Relaxed structures from a DFT study of these cases:
- cleavage on the (111) plane of BN (F-43m)
- the (111) surface of BN (F-43m)

They can include metastable forms, forms that only their symmetry keeps from distorting, and reference structures, such as a clean host or a free molecule. Many lattices were held, and may come from another functional. Learned potentials proposed many of the starting structures, and made any amorphous part.

A slab (9 B and 9 N atoms), relaxed in r2SCAN with the first 6 atoms held:
18
Lattice="2.5527 0 0 1.2763 2.2107 0 0 0 29.7" pbc="T T F"
N 0 0 12.503
B 1.276 0.737 13.024
N 1.276 0.737 14.587
B 2.553 1.474 15.108
N 2.553 1.474 16.671
B 0 0 17.192
N 0 0 5.308
B 1.276 0.737 5.326
N 1.276 0.737 8.328
B 2.553 1.474 8.561
N 2.553 1.474 10.446
B 0 0 10.873
N 0 0 18.782
B 1.276 0.737 19.278
N 1.276 0.737 20.882
B 2.553 1.474 21.372
N 2.553 1.474 23.069
B 0 0 23.291

A slab (9 B and 9 N atoms, net moment 1.4 μB), relaxed in r2SCAN with the first 6 atoms held:
18
Lattice="2.5527 0 0 1.2763 2.2107 0 0 0 29.7" pbc="T T F"
N 0 0 12.503
B 1.276 0.737 13.024
N 1.276 0.737 14.587
B 2.553 1.474 15.108
N 2.553 1.474 16.671
B 0 0 17.192
N 2.53 0.034 5.402
B 1.253 0.771 5.416
N 1.275 0.742 8.382
B 2.551 1.479 8.669
N 2.553 1.474 10.438
B 0 0 10.9
N 0 0 18.773
B 1.277 0.737 19.278
N 1.276 0.736 20.865
B 2.553 1.473 21.364
N 2.553 1.474 22.994
B 0 0 23.351

A slab (36 B and 36 N atoms, net moment 5.6 μB), relaxed in r2SCAN with the first 24 atoms held:
72
Lattice="5.1053 0 0 2.5527 4.4213 0 0 0 29.7" pbc="T T F"
N 0 0 12.503
N 2.553 0 12.503
N 1.276 2.211 12.503
N 3.829 2.211 12.503
B 1.276 0.737 13.024
B 3.829 0.737 13.024
B 2.553 2.948 13.024
B 5.105 2.948 13.024
N 1.276 0.737 14.587
N 3.829 0.737 14.587
N 2.553 2.948 14.587
N 5.105 2.948 14.587
B 2.553 1.474 15.108
B 5.105 1.474 15.108
B 3.829 3.684 15.108
B 6.382 3.684 15.108
N 2.553 1.474 16.671
N 5.105 1.474 16.671
N 3.829 3.684 16.671
N 6.382 3.684 16.671
B 0 0 17.192
B 2.553 0 17.192
B 1.276 2.211 17.192
B 3.829 2.211 17.192
N 0 0 5.373
N 2.553 0 5.373
B 1.276 0.737 5.387
B 3.829 0.737 5.387
N 1.276 2.211 5.373
N 3.829 2.211 5.373
B 2.553 2.948 5.387
B 5.105 2.948 5.387
N 1.276 0.737 8.376
N 3.829 0.737 8.376
N 2.553 2.948 8.376
N 5.105 2.948 8.376
B 2.553 1.474 8.659
B 5.105 1.474 8.659
B 3.829 3.684 8.659
B 6.382 3.684 8.659
N 2.553 1.474 10.437
N 5.105 1.474 10.437
N 3.829 3.684 10.437
N 6.382 3.684 10.437
B 0 0 10.899
B 2.553 0 10.899
B 1.276 2.211 10.899
B 3.829 2.211 10.899
N 0 0 18.773
N 2.553 0 18.773
N 1.276 2.211 18.773
N 3.829 2.211 18.773
B 1.276 0.737 19.278
B 3.829 0.737 19.278
B 2.553 2.948 19.278
B 5.105 2.948 19.278
N 1.276 0.737 20.866
N 3.829 0.737 20.866
N 2.553 2.948 20.866
N 5.105 2.948 20.866
B 2.553 1.474 21.365
B 5.105 1.474 21.365
B 3.829 3.684 21.365
B 6.382 3.684 21.365
N 2.553 1.474 22.995
N 5.105 1.474 22.995
N 3.829 3.684 22.995
N 6.382 3.684 22.995
B 0 0 23.35
B 2.553 0 23.35
B 1.276 2.211 23.35
B 3.829 2.211 23.35

A slab (36 B and 36 N atoms), relaxed in r2SCAN with the first 16 atoms held:
72
Lattice="5.1053 0 0 2.5527 4.4213 0 0 0 31.3" pbc="T T F"
N 1.276 0.737 14.587
N 3.829 0.737 14.587
N 2.553 2.948 14.587
N 5.105 2.948 14.587
B 2.553 1.474 15.108
B 5.105 1.474 15.108
B 3.829 3.685 15.108
B 6.382 3.685 15.108
N 2.553 1.474 16.671
N 5.105 1.474 16.671
N 3.829 3.685 16.671
N 6.382 3.685 16.671
B 0 0 17.192
B 2.553 0 17.192
B 1.276 2.211 17.192
B 3.829 2.211 17.192
N 0.009 0.005 6.292
N 2.543 0.006 6.292
N 1.276 2.2 6.292
B 3.828 0.445 6.776
B 1.276 0.737 6.766
B 2.299 3.094 6.776
B 5.358 3.094 6.776
N 3.829 0.761 8.317
N 2.573 2.936 8.317
N 5.084 2.936 8.317
N 1.276 0.737 8.368
B 2.545 1.47 8.843
B 5.112 1.47 8.843
B 3.829 3.693 8.843
B 6.381 3.684 8.858
N 2.555 1.476 10.419
N 5.102 1.476 10.419
N 3.829 3.681 10.419
N 6.381 3.685 10.408
B 0.004 0.003 10.934
B 2.548 0.003 10.934
B 1.276 2.206 10.934
B 3.829 2.211 10.939
N 2.553 0 12.5
N 5.104 0 12.5
N 3.829 2.211 12.505
N 6.381 2.212 12.5
B 1.276 0.737 13.02
B 3.829 0.737 13.021
B 2.553 2.948 13.021
B 5.105 2.948 13.021
N 0 0 18.771
N 2.553 0.001 18.754
N 1.277 2.211 18.754
N 3.828 2.211 18.754
B 1.285 0.742 19.279
B 3.82 0.742 19.279
B 2.553 2.938 19.279
B 5.105 2.948 19.27
N 5.105 2.948 20.83
N 1.29 0.745 20.851
N 3.815 0.745 20.851
N 2.553 2.932 20.851
B 5.105 1.477 21.342
B 3.832 3.683 21.342
B 6.379 3.683 21.342
B 2.553 1.474 21.422
N 5.105 1.436 22.88
N 3.796 3.704 22.88
N 6.415 3.704 22.88
B 0 0 23.091
N 2.553 1.474 23.379
B 3.993 2.306 23.596
B 6.218 2.306 23.596
B 5.105 4.233 23.596
N 5.105 2.948 24.55

A slab (18 B and 18 N atoms, net moment 2.8 μB), relaxed in r2SCAN with the first 12 atoms held:
36
Lattice="2.5527 0 0 0 4.4213 0 0 0 29.7" pbc="T T F"
N 0 0 12.503
N 1.276 2.211 12.503
B 1.276 0.737 13.024
B 0 2.948 13.024
N 1.276 0.737 14.587
N 0 2.948 14.587
B 0 1.474 15.108
B 1.276 3.684 15.108
N 0 1.474 16.671
N 1.276 3.684 16.671
B 0 0 17.192
B 1.276 2.211 17.192
N 0 0 5.373
B 1.276 0.737 5.386
N 1.276 2.211 5.373
B 0 2.948 5.386
N 1.276 0.737 8.378
N 0 2.948 8.378
B 0 1.474 8.66
B 1.276 3.684 8.66
N 0 1.474 10.438
N 1.276 3.684 10.438
B 0 0 10.898
B 1.276 2.211 10.898
N 0 0 18.773
N 1.276 2.211 18.773
B 1.276 0.737 19.278
B 0 2.948 19.278
N 1.276 0.737 20.866
N 0 2.948 20.866
B 0 1.474 21.365
B 1.276 3.684 21.365
N 0 1.474 22.995
N 1.276 3.684 22.995
B 0 0 23.352
B 1.276 2.211 23.352

A slab (18 B and 18 N atoms), relaxed in r2SCAN with the first 12 atoms held:
36
Lattice="2.5527 0 0 0 4.4213 0 0 0 29.7" pbc="T T F"
N 2.551 0 12.503
N 1.275 2.211 12.503
B 1.275 0.737 13.024
B 2.551 2.948 13.024
N 1.275 0.737 14.587
N 2.551 2.948 14.587
B 2.551 1.474 15.108
B 1.275 3.684 15.108
N 2.551 1.474 16.671
N 1.275 3.684 16.671
B 2.551 0 17.192
B 1.275 2.211 17.192
B 1.275 0.72 5.411
N 1.275 2.193 5.394
B 2.551 2.93 5.411
N 2.551 4.404 5.394
N 1.275 0.734 8.362
N 2.551 2.945 8.362
B 2.551 1.471 8.606
B 1.275 3.682 8.607
N 2.551 1.473 10.451
N 1.275 3.684 10.451
B 1.275 2.21 10.89
B 2.551 4.421 10.89
N 2.551 4.415 18.749
N 1.275 2.218 18.779
B 1.275 0.734 19.25
B 2.551 2.951 19.303
N 1.275 0.722 20.776
N 2.551 2.944 20.959
B 2.551 1.389 21.313
B 1.275 3.731 21.401
B 2.551 0.712 23.053
N 1.275 4.231 23.075
B 1.275 2.822 23.663
N 2.551 2.114 23.762

A slab (18 B and 18 N atoms, net moment 2 μB), relaxed in r2SCAN with the first 12 atoms held:
36
Lattice="2.5527 0 0 0 4.4213 0 0 0 29.7" pbc="T T F"
N 2.551 0 12.503
N 1.275 2.211 12.503
B 1.275 0.737 13.024
B 2.551 2.948 13.024
N 1.275 0.737 14.587
N 2.551 2.948 14.587
B 2.551 1.474 15.108
B 1.275 3.684 15.108
N 2.551 1.474 16.671
N 1.275 3.684 16.671
B 2.551 0 17.192
B 1.275 2.211 17.192
N 2.551 0.144 5.281
B 1.275 0.881 5.298
N 1.275 2.357 5.286
B 2.551 3.093 5.286
N 1.275 0.74 8.341
N 2.551 2.95 8.423
B 2.551 1.447 8.618
B 1.275 3.716 8.728
N 2.551 1.48 10.447
N 1.275 3.685 10.428
B 2.551 0.004 10.907
B 1.275 2.212 10.908
N 1.275 2.218 18.78
N 2.551 4.415 18.751
B 1.275 0.734 19.251
B 2.551 2.952 19.302
N 1.275 0.726 20.779
N 2.551 2.948 20.96
B 2.551 1.398 21.314
B 1.275 3.735 21.404
B 2.551 0.714 23.059
N 1.275 4.223 23.067
B 1.275 2.819 23.671
N 2.551 2.107 23.779

A slab (18 B and 18 N atoms, net moment 1.4 μB), relaxed in r2SCAN with the first 12 atoms held:
36
Lattice="2.5527 0 0 0 4.4213 0 0 0 29.7" pbc="T T F"
N 2.551 0 12.503
N 1.275 2.211 12.503
B 1.275 0.737 13.024
B 2.551 2.948 13.024
N 1.275 0.737 14.587
N 2.551 2.948 14.587
B 2.551 1.474 15.108
B 1.275 3.684 15.108
N 2.551 1.474 16.671
N 1.275 3.684 16.671
B 2.551 0 17.192
B 1.275 2.211 17.192
N 2.551 0.15 5.314
B 1.275 0.887 5.333
N 1.275 2.362 5.322
B 2.551 3.099 5.322
N 1.275 0.741 8.344
N 2.551 2.951 8.424
B 2.551 1.449 8.624
B 1.275 3.717 8.731
N 2.551 1.481 10.447
N 1.275 3.685 10.429
B 2.551 0.005 10.908
B 1.275 2.213 10.91
N 2.551 4.414 18.75
N 1.275 2.217 18.78
B 1.275 0.733 19.25
B 2.551 2.951 19.303
N 1.275 0.723 20.777
N 2.551 2.943 20.961
B 2.551 1.389 21.314
B 1.275 3.731 21.401
B 2.551 0.712 23.055
N 1.275 4.232 23.078
B 1.275 2.823 23.662
N 2.551 2.115 23.764

A slab (36 B and 36 N atoms), relaxed in r2SCAN with the first 16 atoms held:
72
Lattice="5.1053 0 0 2.5527 4.4213 0 0 0 31.3" pbc="T T F"
N 1.277 0.736 14.066
N 3.829 0.736 14.066
N 2.553 2.947 14.066
N 5.105 2.947 14.066
B 2.553 1.473 14.587
B 5.105 1.473 14.587
B 3.829 3.684 14.587
B 6.382 3.684 14.587
N 2.553 1.473 16.15
N 5.105 1.473 16.15
N 3.829 3.684 16.15
N 6.382 3.684 16.15
B 1.277 2.21 16.671
B 3.829 2.21 16.671
B 2.553 4.421 16.671
B 5.105 4.421 16.671
N 1.273 0.734 7.148
N 3.833 0.734 7.148
N 2.553 2.951 7.148
B 5.105 1.431 7.223
B 3.792 3.705 7.223
B 6.419 3.705 7.223
B 2.553 1.473 7.286
N 5.105 2.947 7.416
B 5.105 2.947 9.134
N 2.553 1.473 9.945
N 5.105 1.558 9.858
N 3.903 3.641 9.858
N 6.308 3.641 9.858
B 2.553 4.421 10.206
B 2.553 0.071 10.467
B 1.339 2.174 10.467
B 3.767 2.174 10.467
N 2.553 4.421 11.909
N 1.276 2.21 12.006
N 3.829 2.21 12.006
N 5.105 4.42 12.006
B 1.272 0.733 12.498
B 3.834 0.733 12.498
B 5.105 2.947 12.515
B 2.553 2.952 12.498
N 1.276 2.21 18.234
N 3.829 2.21 18.234
N 2.553 4.421 18.233
N 5.105 4.421 18.234
B 1.276 0.736 18.755
B 3.83 0.736 18.755
B 2.553 2.947 18.755
B 5.105 2.947 18.753
N 1.275 0.735 20.317
N 3.831 0.735 20.317
N 2.553 2.948 20.317
N 5.105 2.947 20.319
B 2.553 1.473 20.845
B 5.105 1.474 20.836
B 3.83 3.683 20.836
B 6.381 3.683 20.836
N 2.553 1.473 22.383
N 5.105 1.474 22.409
N 3.83 3.683 22.409
N 6.381 3.683 22.409
B 3.844 2.218 22.95
B 6.367 2.218 22.95
B 2.553 4.421 22.871
B 5.105 4.404 22.95
N 2.553 0.048 24.528
N 1.319 2.185 24.528
N 3.787 2.185 24.528
N 2.553 4.421 24.525
B 1.336 0.77 24.701
B 3.77 0.77 24.701
B 2.553 2.878 24.701
